Compound  Case  Functional  Remark  Segregation energy from a substitutional site in bulk Ru (negative if bound) (most stable site) [eV]
magnesium impurity at the (101̄2)[12̄10] symmetric tilt boundary in hexagonal close-packed ruthenium  one solute atom per 0.69 nm²  RPBE  the same calculation in r2SCAN missed its lab check  -0.58